Simulation summary

Ti2MoWGe4Si4 (space group C222, #21) by BLYP (remark: doubtful: it includes the strain energy of another functional's geometry) → energy of mixing from TiWGe2Si2 and TiMoGe2Si2 in the F222 structure 0.103 meV/atom